Calculated properties

Crystal  Space group  System  Theory  Computed min. direct gap [eV]
ottemannite ditin trisulfide  Pnma, no. 62  +1.5% shear strain between [010] and [001]  HSE  1.165